Compound & System & Theory & Remark & Change in the electrostatic potential discontinuity, top-side minus bottom-side vacuum [mV] & Switchable 2D polarization (half the absolute change in out-of-plane dipole moment per unit area) [pC/m] \\
\hline
HfSSe (S-Hf-Se from the bottom) on SnS$_2$ bilayer sliding from AbC AbC to AbC BcA stacking & sites lettered from the bottom, anions in capitals, strained to a common lattice & HSE06-D3(BJ) on r²SCAN+rVV10 geometries & not checked against measurements & 6.7 & 0.029 \\